Simulation summary

formula  symmetry  case  functional  result
AlGa2IrSc3Ge2  Amm2, no. 38  -  r2SCAN  DOS within ~0.2 eV of EF 0.266 states/eV per atom
potassium molybdenum chloride (KMoCl6)  R-3, no. 148  -  PBEsol+SOC  DOS within ~0.2 eV of EF 0.713 states/eV per atom; largest on-site spin moment 0.819 Bohr magnetons; largest absolute orbital contribution to an atom's magnetic moment 0.169 Bohr magnetons
titanium tin tantalum selenide (TiSnTaSe6)  P3m1, no. 156  +2% (10-10) biaxial strain, out-of-plane dimension fixed  HSE06+D3(BJ)  DOS within ~0.2 eV of EF 0.253 states/eV per atom; strain energy Es 5.880 meV/atom; average in-plane normal stress (+ tensile, − compressive) 2.045 GPa
B2 CoAl  Pm-3m  +2% biaxial strain in the (111) plane  MS2  DOS within ~0.2 eV of EF 0.414 states/eV per atom; mean Fermi velocity ⟨vF⟩ 2.590 10⁵ m/s; strain energy Es 10.79 meV/atom; average in-plane normal stress (+ tensile, − compressive) 8.648 GPa